DFT-PBEsol run on K7Ca8Bi8MgCl48 (space group P1) finished: ρ_calc = 2.96 g/cm3, energy above the lowest-energy combination of other phases = 33 meV atom⁻¹
r2SCAN+rVV10 run on Zn2Sc2O5 (space group R3m) finished: ρ_calc = 4.58 g/cm3, energy above the lowest-energy combination of other phases = 108 meV atom⁻¹, E_coh = 5.68 eV/atom
r2SCAN+rVV10 run on Ga2GeI8 (space group C2/m) finished: ρ_calc = 4.50 g/cm3, energy above the lowest-energy combination of other phases = 13 meV atom⁻¹, E_coh = 2.45 eV/atom
r2SCAN+rVV10 run on Ce2Ag5CdTe6 (space group P1) finished: ρ_calc = 6.98 g/cm3, energy above the lowest-energy combination of other phases = 115 meV atom⁻¹, E_coh = 3.55 eV/atom